cubic diamond (C), native C interstitial neighboring a substitutional Ge impurity, ground-state configuration in each charge state | HSE06 hybrid DFT (remark: the spin is unsure) | lowest principal value of the elastic dipole (positive if it expands the crystal) (charge 0) 43.5 eV | middle principal value of the elastic dipole (positive if it expands the crystal) (charge 0) 48.6 eV | highest principal value of the elastic dipole (positive if it expands the crystal) (charge 0) 93.7 eV